According to vdW-DF-C09, the Rh_Cu⁰ defect in Rh2CuSi (space group P4/mmm) (32-atom cell, from the pure elements) (remark: doubtful: it includes the strain energy of another functional's geometry) has a formation enthalpy of 1.21 eV.
According to HLE17, a (100) slab of AgZn2BO4 (space group I-42m) (7.1 Å film) has an ionization potential (IP) of 7.83 eV.
At the r²SCAN level, a (010) slab of Cd5S2Se2Te (space group Cm) (6.4 Å film) shows an ionization potential (IP) of 5.89 eV.
According to PET-MAD-S 1.6 (machine-learned potential), In4Ga2B2As7N (space group P1) (close pair) has an E_int of the pair (< 0 for attraction) of 0.038 eV.
At the r²SCAN level, AgCd2AlS4 (space group I-42m) shows a cell volume per atom of 23.3 Å3/atom.
At the LDA level, the Ni_In⁰ defect in NiAu2In (space group P4/mmm) (32-atom cell) shows an electronic DOS in a window of about ±0.4 eV centered on the Fermi energy of 0.531 states/eV per atom.
According to optPBE-vdW, CoRhAs2P2 (space group Pc) has a m_h* (harmonic average over directions) of 0.618 m0 and a median optical transition energy E_med of 2.675 eV.
According to r2SCAN+rVV10, CoPd (space group P-6m2) has a magnetic moment of 1.13 μ_B/atom. Measurements on CoPd (Fm-3m) find a saturation moment per atom of 1.16 μB (extrapolated to 0 K and infinite field, magnetic induction).
According to AM05, FeBi2HfO6 (space group P21/c) (remark: doubtful: it includes the strain energy of another functional's geometry) has an E_form of -1.77 eV per atom.
According to mBEEF, a (101) slab of Ga6Sn (space group P4/nbm) (11.8 Å film) (remark: doubtful: it includes the strain energy of another functional's geometry) has a surface energy σ of 0.45 J m-2.
At the vdW-DF-cx level, a two-dimensional crystal of In2Ga4Te3S3 (space group Cm) (2 layers) (remark: doubtful) shows a CBM depth below vacuum of 4.39 eV.
At the PBEsol level, the V_Ga⁰ defect (site 1 of 2) in In3Ga2Al3N8 (space group Cmm2) (32-atom cell) (remark: doubtful: the cell, or its vacuum, may be too small for this result) shows a net μ_spin per cell of 0.999 Bohr magnetons and a highest spin moment of any atom of 0.313 Bohr magnetons.
According to vdW-DF3-opt1, the (101) surface of MoCuAl4 (space group P4/mmm) (10.1 Å film) (remark: doubtful: it includes the strain energy of another functional's geometry) has a surface energy σ of 1.47 J m-2.
According to HSE06, the Ge_O defect in geikielite (MgTiO3) (space group R-3) (1 in 24) has a lattice constant a of 5.125 angstrom, a c-axis length of 14.14 angstrom and an atomic volume change ΔΩ/Ω_0 of 5.806 %.
According to rigid-ion Morse (force field), ScAlO3 (space group P21/m) has an incompressibility of 165 GPa. When ScAlO3 (GdFeO3-type perovskite, Pnma) is measured, the bulk modulus is 218 GPa (isothermal, from high-pressure compression).
According to r²SCAN, the P_Te defect in La2BiTe (space group R-3m) (1 in 7) has a lattice constant a of 4.642 angstrom, a c-axis length of 22.59 angstrom, a doped-site bond distance d_avg, averaged over the 6 nearest neighbours of 3.068 angstrom and an atomic volume change ΔΩ/Ω_0 of -1.409 %.
At the SevenNet-l3i5 (machine-learned potential) level, La6ZnIn (space group I4/mmm) (remark: doubtful: it relaxed to a cell whose proportions differ from the given one's by over 8%) shows a G_Hill of 7.13 GPa, a Young's modulus (Voigt–Reuss–Hill average) of 20.08 GPa, a second-order elastic constant C11 of 48.16 GPa, a second-order elastic constant C12 of 28.20 GPa, a second-order elastic constant C13 of 32.86 GPa and a second-order elastic constant C33 of 41.95 GPa.
According to LDA, Ag9Cu (space group P4/mmm) (remark: doubtful: it includes the strain energy of another functional's geometry) has an E_form of 0.04 eV per atom.
At the HSE06 level, Pb substituting for Al in Sr2CaPt7Al2 (space group R-3m) (12.5% Pb) shows an electronic DOS in a window of about ±0.4 eV centered on the Fermi energy of 0.284 states/eV per atom.
At the WC level, the (101) surface of La4PdNi (space group P4/mcc) (7.1 Å film) shows an electronic DOS in a window of about ±0.2 eV centered on the Fermi energy of 1.110 states/eV per atom.
At the PBEsol level, the (101) surface of Rb2PdI6 (space group I4/m) (19.0 Å film) shows a calculated minimum direct energy gap of 0.530 eV.
According to r²SCAN, a (10-10) slab of Sc2GeN (space group P63/mmc) (13.9 Å film) (remark: doubtful: the cell's symmetry or starting geometry may have kept it from a lower structure) has a workfunction of 3.58 eV.
At the r²SCAN level, ZrTiPt2Si2 (space group Pmc21) shows an electronic DOS in a window of about ±0.4 eV centered on the Fermi energy of 0.321 states/eV per atom.
At the HISS level, a (11-20) slab of SrNiCuSi (space group P-6m2) (8.1 Å film) shows a workfunction of 3.43 eV.
According to r²SCAN, a (010) slab of RuSbAs (space group P21/c) (9.6 Å film) has a workfunction of 4.89 eV.
At the PBEsol+SOC level, CoPt2Pd (space group R-3m) shows an electronic DOS in a window of about ±0.2 eV centered on the Fermi energy of 1.084 states/eV per atom, a highest spin moment of any atom of 1.948 Bohr magnetons and a largest absolute orbital contribution to an atom's magnetic moment of 0.095 Bohr magnetons.
According to r2SCAN+rVV10, the (010) surface of CoRhAs2 (space group P21/m) (7.0 Å film) has a calculated band gap of 0.00 eV.
According to HSE06, a neutral S vacancy (next to 1 Pt and 2 Sn) in a sheet of Sn2PtS6 (27-atom cell, from the pure elements) has a formation enthalpy of 1.77 eV.
At the PBEsol level, Ca2MgRh2 (space group C2/m) shows an incompressibility of 69 GPa.
According to r²SCAN, Mg4Au2Sn (space group R-3m) has an electronic DOS in a window of about ±0.4 eV centered on the Fermi energy of 0.308 states/eV per atom.
At the HSE06+D3 level, a two-dimensional crystal of HfZrS3Te (space group Pm) (2 layers) shows an ionization potential (IP) of 5.41 eV.
According to HSE06, the P_S⁰ defect in Zr4P3S (space group R-3m) (32-atom cell) has an electronic DOS in a window of about ±0.4 eV centered on the Fermi energy of 0.362 states/eV per atom.